Computed values

When Y6PSe2S3 [C2/m] is calculated with DFT-r2SCAN, the band centre from the Fermi level (filled shells, S 3p) is -5.57 eV. We ran r2SCAN+U shifted to the HSE06 gap on Mg4MnO5 (magnesium manganese oxide) [C2/m] and found that its refractive index at long wavelengths is 1.77, its electronic permittivity is 3.13, its refractive index at 589 nm is 1.79, its birefringence at long wavelengths is 0.003, its birefringence at 589 nm is 0.004 and its Abbe number is 51. We ran DFT-r2SCAN on BaRhSn2Ge (barium rhodium tin germanide) [I4mm] and found that its mean Bader charge (Ba) is 1.23 e, its mean Bader charge (Rh) is -0.97 e, its mean Bader charge (Sn) is 0.09 e and its mean Bader charge (Ge) is -0.45 e. When YPd5Au2 [I4/mmm] is calculated with DFT-r2SCAN, the resistivity times mean free path along worst axis is 21.6 ×10⁻¹⁶ Ω m². We ran r2SCAN+rVV10 on the Sr-In-Bi compound Sr2InBi4 [I4/mmm] and found that its field gradient Vzz (Sr) is 2.07 ×10²¹ V/m², its field gradient's asymmetry (Sr) is 0.71, its quadrupole coupling size (Sr) is 15.3 MHz, its highest NQR line (Sr) is 2.44 MHz, its field gradient Vzz (In) is 5.16 ×10²¹ V/m² and its field gradient's asymmetry (In) is 0.00. We ran DFT-r2SCAN on the Pd-Ag-Au compound PdAg2Au2 [P-1] and found that its mean Bader charge (Pd) is -0.06 e, its mean Bader charge (Ag) is 0.20 e and its mean Bader charge (Au) is -0.18 e. We ran DFT-r2SCAN on the Rh-Au-Zn compound RhAuZn2 [P4/mmm] and found that its states at Fermi level with spin-orbit coupling is 0.32 per eV per atom. When the Sc-Pd-Pt compound Sc3PdPt2 [P-3m1] is calculated with DFT-r2SCAN, the shear modulus is 43.0 GPa, the Young's modulus is 117 GPa, the Poisson ratio is 0.36, the density is 9.85 g/cm³, the hydrostatic bulk modulus is 140 GPa and the universal anisotropy index is 0.20. We ran r2SCAN+U on K2MnNb6Cl18 (potassium manganese niobium chloride) [R-3] and found that its formation energy is -1.67 eV per atom. When Tm3Cu4Si4 (thulium copper silicide) [Immm] is calculated with DFT-r2SCAN, the states at the Fermi level is 0.20 per eV per atom. When CuInMo2O8 [C2/c] is calculated with DFT-r2SCAN, the quadrupole coupling size (In) is 92.6 MHz, the highest NQR line (In) is 14.9 MHz, the field gradient Vzz (Mo) is 7.54 ×10²¹ V/m², the field gradient's asymmetry (Mo) is 0.88, the quadrupole coupling size (Mo) is 4.01 MHz and the highest NQR line (Mo) is 1.08 MHz. Measurements on ZnTe (sphalerite, F-43m) find a band gap of 2.2 eV. Measurements on ZnTe (zinc blende, F-43m) find a band gap of 2.25 eV. When ZnTe (zinc telluride) [Pmmn] is calculated with DFT-HSE06, the theoretical least direct gap is 2.27 eV, the theoretical band gap with spin-orbit coupling is 1.94 eV and the theoretical least direct gap with spin-orbit coupling is 2.04 eV. When the Ca-Al-Bi compound Ca5Al2Bi6 [Pbam] is calculated with r2SCAN+rVV10, the electrons per atom (filled shells, Al 3p) is 2.1, the electrons per atom (filled shells, Bi 6s) is 1.7, the band centre from the valence band top (filled shells, Bi 6s) is -10.89 eV, the electrons per atom (filled shells, Bi 6p) is 4.2 and the band centre from the valence band top (filled shells, Bi 6p) is -2.25 eV. We ran r2SCAN+U on Pr2NiZrO6 (praseodymium nickel zirconium oxide) [P21/c] (remark: 4f levels left out) and found that its energy above hull is 8 meV/atom, its density is 6.74 g/cm³ and its net moment without 4f moments is 0.00 μB per formula unit. When La6Sb5P [C2/m] is calculated with DFT-HSE06, the theoretical band gap is 0.00 eV. When the Ba-Pt-Zn compound Ba2Pt3Zn [Pmm2] is calculated with DFT-r2SCAN, the electrons per atom (filled shells, Ba 5p) is 6.0, the band centre from the Fermi level (filled shells, Ba 5p) is -13.53 eV, the electrons per atom (filled shells, Pt 5d) is 9.3, the band centre from the Fermi level (filled shells, Pt 5d) is -2.90 eV, the electrons per atom (filled shells, Zn 3d) is 10 and the band centre from the Fermi level (filled shells, Zn 3d) is -7.36 eV.